First-principles data

cubic Ga₄AsN₃ (P4̄3m) / PET-OMat-S (machine-learned potential) / mixing enthalpy with respect to F4̄3m GaAs and F4̄3m GaN 279.8 meV per atom